{"formula": "hexagonal Hf3Rh2AuAl3", "sg": "#189", "xc": "r²SCAN", "density [g/cm³]": 10.94, "mean distance to the nearest neighbour [Å]": 2.679, "lattice constant a [Å]": 7.249, "lattice constant c [Å]": 3.400, "mean distance from the Au site to its 6 nearest neighbours [Å]": 2.603}
{"formula": "orthorhombic CuAu3Ag2In4Sn2", "sg": "#38", "xc": "r²SCAN", "density [g/cm³]": 9.681, "mean distance to the nearest neighbour [Å]": 2.733, "lattice constant a [Å]": 4.648, "lattice constant b [Å]": 9.159, "lattice constant c [Å]": 12.63}